Calculated properties

Formula & Symmetry & Theory & Remark & Result & lab value \\
\hline
CuK$_4$TeO$_6$ & P$\bar{1}$ & r2SCAN+U & the magnetic order is undecided & largest atomic moment 0.68 μB; magnetisation 0.00 T; lead of parallel spins over the best other order 0.0 meV per magnetic atom & - \\
hcp nickel & - & r2SCAN & - & largest atomic moment 0.79 μB; magnetisation 0.80 T; size of the spin polarisation at Fermi level 81 %; lead of parallel spins over the best other order 39 meV per magnetic atom & Ni (Fm-3m): saturation magnetisation = 0.63 T (0 K); Ni (fcc, Fm-3m): ordered moment = 0.6 μB (for Ni, 0 K, neutron diffraction) \\
Heusler Ru$_{2}$FeSi & - & r2SCAN & - & largest atomic moment 3.21 μB; magnetisation 0.94 T; size of the spin polarisation at Fermi level 80 %; lead of parallel spins over the best other order 107 meV per magnetic atom & ordered moment = 3.7 μB (Heusler, L21/B2, for Fe, 4.2 K) \\
LaMoO$_{4}$ & C2/c, No. 15 & HSE06 & - & largest atomic moment 0.45 μB; magnetisation 0.00 T; lead of parallel spins over the best other order -4 meV per magnetic atom & - \\
Li$_{4}$OsO$_{5}$ & I4/m, No. 87 & r2SCAN & - & largest atomic moment 0.74 μB; magnetisation 0.00 T; lead of parallel spins over the best other order -135 meV per magnetic atom & - \\
Mg$_{2}$MnTiO$_{5}$ & Ima2, No. 46 & r2SCAN+U & - & largest atomic moment 4.04 μB; magnetisation 0.00 T; lead of parallel spins over the best other order -25 meV per magnetic atom & - \\
Ni$_{3}$Sb$_{4}$O$_{6}$F$_{6}$ & I$\bar{4}$3m, No. 217 & r2SCAN+U & - & largest atomic moment 1.73 μB; magnetisation 0.00 T; lead of parallel spins over the best other order -53 meV per magnetic atom & - \\
K$_{2}$Cr$_{3}$Te$_{6}$ & C2/m, No. 12 & r2SCAN+rVV10 & the magnetic order is undecided & largest atomic moment 3.12 μB; magnetisation 0.30 T; size of the spin polarisation at Fermi level 36 %; lead of parallel spins over the best other order 1 meV per magnetic atom & - \\